Computed values

Compound	Space group	Case	experimental value	Method	Remark	Result
TiGeO4	C2/m	(110) surface, 3.5 Å film	-	HISS	-	computed energy gap 5.61 eV
monoclinic Nb-Mo-Al compound NbMoAl$_6$	C2/m, no. 12	-	-	PBEsol+DMFT	-	maximum PM-phase persistent d-shell moment 0.400 Bohr magnetons; maximum short-time (τ = 0) d-shell moment 1.750 Bohr magnetons; QP mass enhancement 1.491
Sr2CrN3	P-1	La substituting for Sr (site 1 of 2), 1 in 12	-	DFT-r2SCAN	doubtful	energy of substitution -0.53 eV
Y4Ag	I4/m	-	-	r2SCAN+SOC	-	density of states within about 0.4 eV of the Fermi energy 1.250 states/eV per atom
trigonal HfTaSe$_3$Te	P3m1, no. 156	Sb$_{Te}$ center, 1 in every 4 substituted	-	rVV10	-	density of states within about 0.4 eV of the Fermi energy 0.390 states/eV per atom
orthorhombic magnesium silicon nitride	Pna2$_1$, no. 33	vanadium-for-Si substitution, 1 in every 8 substituted	-	DFT-HSE06	doubtful: it includes the strain energy of another functional's geometry	energy of substitution 1.24 eV
WTi2S6	P-31m	-	-	PET-OMat-S (machine-learned potential)	-	E$_f$ -0.89 eV/atom
Au6AgSn5	Pm	neutral Sn vacancy (site 5 of 5), 24-atom cell	-	MS-B86bl	-	density of states within about 0.4 eV of the Fermi energy 0.371 states/eV per atom
orthorhombic Fe-Cd compound FeCd$_6$	Cmcm, no. 63	-	-	DFT-PBEsol	-	mean atomic volume 19.6 Å3/atom
(11$\bar{2}$0) hexagonal Mo$_2$CSi surface	P$\bar{6}$m2, no. 187	7.4 Å thick film	-	DFT-HSE06	doubtful: it includes the strain energy of another functional's geometry	γ$_{surf}$ 2.60 J/m²
MnAsSe2S2	P-1	-	-	r2SCAN+rVV10	-	mean atomic volume 20.8 Å3/atom
tetragonal CaIrCoSi$_2$ (calcium iridium cobalt silicide)	I$\bar{4}$m2, no. 119	V$_{Si}$ (q = 0) center, supercell of 25 atoms	-	DFT-HSE06	-	density of states within about 0.4 eV of the Fermi energy 0.360 states/eV per atom
geikielite (magnesium titanate)	R$\bar{3}$, no. 148	Zn$_{Ti}$ center, 1 in every 8 substituted	undoped MgTiO3 (geikielite, R-3): band gap = 3.7 eV	GW (G0W0 from r2SCAN)	-	computed widest gap in the density of states around E$_F$ 3.919 eV; computed HOMO-LUMO energy gap ΔE$_{HL}$ 1.352 eV
(10$\bar{1}$0) D019 MoIr$_3$ surface	-	4.7 Å thick film	-	DFT (LDA)	-	density of states within about 0.2 eV of the Fermi energy 1.245 states/eV per atom
rhombohedral Al$_7$As$_6$Sb	R3m, no. 160	As$_{i}$ (q = 0) center, supercell of 42 atoms	-	TASK	-	net spin magnetic moment per cell 1 Bohr magnetons; maximum atom-resolved spin moment 0.284 Bohr magnetons
tetragonal Sc-In-Sn compound Sc$_{12}$In$_3$Sn	P4/mmm, no. 123	Si$_{In}$ center (site 1 of 2), 1 in every 6 substituted	-	r2SCAN+rVV10	doubtful: the average over energy may be far from the value at the Fermi level itself, and can even change the other way	density of states within about 0.4 eV of the Fermi energy 1.430 states/eV per atom